## amorphous In-Zn oxide (In:Zn = 1:5), Zn atom (bonded to 4 O; 3.90 Å from the defect) at an O vacancy (charge 0; the missing O was bonded to 4 Zn; nearest metals Zn at 1.7 Å, Zn at 1.8 Å, Zn at 1.9 Å, Zn at 2.1 Å and Zn at 3.2 Å)
HSE06 on r2SCAN geometries results
remark: such values missed their lab check; a learned potential made the glass; it may ionize in a larger cell; the sign means little, as η is near 1
⁶⁷Zn quadrupolar coupling constant C_Q: 11.9 MHz

## amorphous In-Ga-Zn oxide (In:Ga:Zn = 1:1:2), O atom (bonded to 2 In, 1 Ga and 1 Zn; 2.84 Å from the defect) at an O vacancy holding one H (charge +1; as H on metal; the missing O was bonded to 1 Ga and 3 Zn; nearest metals Zn at 1.8 Å, Zn at 1.8 Å, Zn at 2.2 Å, Ga at 2.7 Å and Zn at 3.3 Å)
DFT-r2SCAN results
remark: not checked against measurements; a learned potential made the glass; without the cell's charged background, about 0.2 eV higher per unit of positive charge; with the core hole its sign may differ
initial-state ΔBE(O 1s) vs. the O mean in the defect-free film: 0.10 eV
initial-state contribution to the O 1s binding energy shift, referenced to the same atom with no defect present: 0.04 eV

## the reaction N2H4* → 2 NH2* on Ru(0001) precovered with 1.9 (MeCp) per nm², 1.59 nm² cell
harmonic transition-state theory on rev-vdW-DF2 results
remark: this method missed its lab check on clean surfaces' barriers; any barrier to entering the layer is left out
log₁₀ of the reaction probability per gas-surface collision at 300 °C, without blocking by the layer: 0.0

## β-gallia, Hf_Ga–V_O pair, on the Ga site with 6 O neighbours at a mean 2.00 Å and the O site with 4 Ga neighbours at a mean 2.01 Å, net spin 1 μB at charge +2 and 0 μB at charge +1, in a metastable form at charge +2 and +1
HISS results
remark: one charge is never the lowest (negative U); the pair isn't bound at some charges; the host also self-traps holes; such barriers missed their lab check, and real ones can be far lower
classical thermal barrier for hole capture from the 1D configuration-coordinate model, starting charge state +1: 0.61 eV
Marcus barrier height for hole trapping at the defect with charge +1: 0.49 eV

## OH-terminated α-cristobalite SiO2(101) with 4.9 single Si-OH groups per nm², gain peak (mostly the O-H stretch of hydrogen-bonded OH bonded to Si; the higher in wavenumber of 2 such) in the infrared difference spectrum (after less before, reacting groups only, field normal to the surface, 20 cm-1 line width) of the step O-SiMe3* + SiH(NMe2)3 → O-SiH(NMe2)2* + SiMe3(NMe2) (earlier: SiMe3(NMe2) binds at O-H and loses NMe2 as HNMe2), 1.6 nm² cell
r2SCAN+rVV10 results
remark: such values missed their lab check in r2SCAN+rVV10; the product may have lower forms
harmonic wavenumber: 3551 1/cm

## Pca2_1 Hf0.5Zr0.5O2 (001) slab in vacuum (6 cation layers), polar axis c, Hf and Zr in alternate planes, 1×2 cell, with 1 × (O²⁻ added on the positive face and O²⁻ taken off on the negative face) per 53 Å² cell
HSE06 on r2SCAN+rVV10 geometries results
remark: not checked against measurements; it may have no barrier to the lower form; rough, as the bare film leaves this phase; only metastable
total-energy difference from the pristine slab per charge pair introduced at the surfaces (negative = stabilizing): 3.069 eV

## N_S-doped HfS2 (P-3m1) at 5.56% site fraction, 1.7×10²¹ N/cm³, bulk layered crystal, periodic array of neutral dopants, at the undoped r2SCAN+rVV10 lattice, no spin-orbit coupling
r2SCAN on r2SCAN+rVV10 geometries results
remark: the same calculation in HSE06 missed its lab check
optical m* (undoped host, RBA, same hole density p): 0.879 m0
unscreened plasma energy Ep for an equal density of holes in the frozen band structure of the undoped crystal: 1.61 eV

## surface reaction CH2C(ads) + O(ads) → CHC(ads) + OH(ads) on Ir(100)
RPBE//rev-vdW-DF2 results
remark: not checked against measurements
reaction energy relative to isolated adsorbed species, without coadsorbate interactions: -0.30 eV

## the reaction RuF5* + AlCl3* → AlCl3F* + RuF4* on Al/Ru-terminated RuAl(110)
harmonic transition-state theory on r2SCAN+rVV10//rev-vdW-DF2 results
remark: the same calculation in rev-vdW-DF2 missed its lab check on barriers; the path may rise further; only an estimate, as no saddle converged; the slab's lower magnetic state isn't used; further bonds break past the saddle
log10 of the forward rate constant in s⁻¹ at 200 °C, per site at unit coverages: 13.0
log10 of the forward rate constant in s⁻¹ at 300 °C, per site at unit coverages: 13.0
log10 of the forward rate constant in s⁻¹ at 400 °C, per site at unit coverages: 12.9

## (110)-oriented germanium with hydrogen surface termination outside the reaction site, band of the bend of GeH bonded to three Ge (2 modes per cell) beside the reacting site before the step SiH3CH3(g) → SiH2CH3* + H* (at two bonded surface atoms (bare Ge and bare Ge)), 1.4 nm² cell
r2SCAN+rVV10 results
remark: not checked against measurements
IR band intensity per simulation cell (electric field along the surface normal): 1.5 km/mol

## wurtzite GaN (P63mc), Ge on Ga's site next to a vacancy of Ga, net spin 3 μB at charge +1 and 2 μB at charge 0
DD-r2SCAN results
remark: the spin is unsure; such values missed their lab check
photoluminescence linewidth at 0 K for recombination of a valence-band hole with the defect in charge state 0: 0.40 eV

## gas-phase ligand exchange between AlHCl2 and SiH4 to form AlH2Cl and SiH3Cl
transition-state theory with Eckart tunneling on PBE0-D3(BJ)//ωB97X-D3(BJ) results
remark: not checked against measurements
log10 rate constant (cm3 molecule-1 s-1, 100 °C, high-P limit): -22.5
log10 rate constant (cm3 molecule-1 s-1, 200 °C, high-P limit): -20.5
log10 rate constant (cm3 molecule-1 s-1, 300 °C, high-P limit): -19.2
log10 rate constant (cm3 molecule-1 s-1, 400 °C, high-P limit): -18.2